DFT results

compound  system  theory  result
the gas-phase reaction Zn(dmae)2 → Zn(dmae) + dmae  dmae: 2-dimethylaminoethoxo  PBE0-D3(BJ)  Zn-O bond length to the leaving ligand in the reactant 1.863 Å; Zn-N bond length to the leaving ligand in the reactant 2.182 Å; total Wiberg-Mayer bond order to the dissociating ligand 0.48; q$_{Bader}$(LG), reactant (LG = leaving group) -0.62 e; unrelaxed electronic dissociation energy 428 kJ/mol
gas-phase reaction ZnCl(OCH2CF3) → ZnCl + OCH2CF3  -  PBE0-D3(BJ)  Zn-O bond length to the leaving ligand in the reactant 1.774 Å; total Wiberg-Mayer bond order to the dissociating ligand 0.42; relaxed stretching force constant of the bond being broken 325 N/m; q$_{Bader}$(LG), reactant (LG = leaving group) -0.65 e; unrelaxed electronic dissociation energy 361 kJ/mol
gas-phase reaction ZnCl(OMe) → ZnCl + OMe  -  PBE0-D3(BJ)  Zn-O bond length to the leaving ligand in the reactant 1.752 Å; total Wiberg-Mayer bond order to the dissociating ligand 0.47; relaxed stretching force constant of the bond being broken 369 N/m; q$_{Bader}$(LG), reactant (LG = leaving group) -0.61 e; unrelaxed electronic dissociation energy 337 kJ/mol
gas-phase reaction ZnMe(dmae) → ZnMe + dmae  dmae: 2-dimethylaminoethoxo  PBE0-D3(BJ)  Zn-O bond length to the leaving ligand in the reactant 1.827 Å; Zn-N bond length to the leaving ligand in the reactant 2.260 Å; total Wiberg-Mayer bond order to the dissociating ligand 0.45; q$_{Bader}$(LG), reactant (LG = leaving group) -0.61 e; unrelaxed electronic dissociation energy 427 kJ/mol
gas-phase reaction ZnMe(OPh) → ZnMe + OPh  -  PBE0-D3(BJ)  Zn-O bond length to the leaving ligand in the reactant 1.783 Å; total Wiberg-Mayer bond order to the dissociating ligand 0.35; relaxed stretching force constant of the bond being broken 311 N/m; q$_{Bader}$(LG), reactant (LG = leaving group) -0.69 e; unrelaxed electronic dissociation energy 334 kJ/mol
the gas-phase reaction ZnCl2(thf) → ZnCl2 + THF  thf: tetrahydrofuran  PBE0-D3(BJ)  Zn-O bond length to the leaving ligand in the reactant 2.078 Å; total Wiberg-Mayer bond order to the dissociating ligand 0.13; relaxed stretching force constant of the bond being broken 69 N/m; q$_{Bader}$(LG), reactant (LG = leaving group) 0.06 e; unrelaxed electronic dissociation energy 104 kJ/mol